Q: What does r²SCAN+rVV10 give for SiMe3Cl adsorbed on a free monolayer of h-BN (coverage 0.74 per nm², intact)?
A: The d_min(Cl_ads···B_surf), nonbonded is 3.54 angstrom.